Computed values

1. (10-10) Al3RhCa2 surface (space group P63/mmc, hexagonal), 4.8 Å film: DFT-r2SCAN (remark: doubtful) density of states within about 0.2 eV of the Fermi level 0.845 states/eV per atom
2. MnTeMoO6, two-dimensional crystal: DFT-PBEsol largest spin moment on one atom 4.194 μB
3. SnAu4PdAs2 (space group Immm, orthorhombic): DFT-r2SCAN formation energy 0.02 eV per atom
4. (110) AgMg3Sr4 surface (space group P4/mmm, tetragonal), 14.3 Å film: r²SCAN+rVV10 surface energy 0.62 J/m²
5. GaNi7P2 (space group I4/mmm, tetragonal): MACE-MPA-0 (machine-learned potential) (remark: without LO-TO splitting) highest zone-center phonon frequency 381 cm⁻¹
6. Ir8RhTi3 (space group P2/m, monoclinic): r²SCAN+rVV10 formation energy -0.77 eV per atom
7. InCu2Pt3 (space group Cmmm, orthorhombic): PET-OMat-S (machine-learned potential) (remark: without LO-TO splitting) highest zone-center phonon frequency 213 cm⁻¹
8. CuGe2P3 (space group Imm2, orthorhombic): r²SCAN+rVV10 formation energy -0.13 eV per atom
9. ZnRu5Ta4 (space group P4/mmm, tetragonal), neutral vacancy on the tantalum sublattice (V_Ta) (8-fold site), 40-atom cell, from the pure elements: r²SCAN+SOC (remark: doubtful: it includes the strain energy of another functional's geometry) formation energy 0.66 eV
10. RuSrP (space group P4/nmm, tetragonal), neutral vacancy on the phosphorus sublattice (V_P), 24-atom cell, from the pure elements: vdW-DF3-opt2 (remark: doubtful: it includes the strain energy of another functional's geometry) formation energy 4.76 eV
11. Ga4Ir2RuSr (space group R-3m, rhombohedral), calcium incorporated on the strontium sublattice (Ca_Sr), 1 in 4: DFT-HSE06 substitution energy -0.04 eV
12. VNi2PO7 (space group Cm, monoclinic): r²SCAN+rVV10 largest spin moment on one atom 1.699 μB
13. ordered WGe0.5Si1.5 (space group P21/m, monoclinic), antimony incorporated on the germanium sublattice (Sb_Ge), 1 in 4: optB88-vdW density of states within about 0.4 eV of the Fermi level 0.185 states/eV per atom
14. ordered Zr0.5Ti2.5Pt2Ni (space group Pm, monoclinic): DFT-r2SCAN volume 15.8 Å³ per atom
15. MnTi2S6 (space group C2/m, monoclinic): r²SCAN+rVV10 largest spin moment on one atom 3.046 μB
16. (11-20) Ni2Co3Ir surface (space group P3m1, trigonal), 7.7 Å film: HISS work function 4.25 eV